Simulation summary

* manganese gallium sulfide [I-4]: r2SCAN shifted to the HSE06 gap zero-frequency electronic refractive index 2.29, high-frequency dielectric constant 5.23, 589 nm refractive index 2.38, double refraction at long wavelengths 0.019, birefringence value (Δn) at λ = 589 nm 0.023, Abbe number 18